Computed values

monoclinic HfO$_{2}$($\bar{1}$11) fluorinated to 18.3 F atoms/nm², surface Hf atom (bonded to 3 O and 4 F, and to O of the adsorbate; 2.2 Å below the adsorbate-free surface's top heavy atom) beside intact adsorbed W(CO)6, surface concentration Γ = 0.76 nm⁻² by r²SCAN ΔSCF on r²SCAN+rVV10 geometries (remark: its lab check passed, but had no case like this; the surface is metastable, as it has a lower form; a bond of the surface opens; less sure for a transition metal in a compound) => initial-state contribution to the Hf 4f7/2 core-level shift relative to the substrate peak 0.82 eV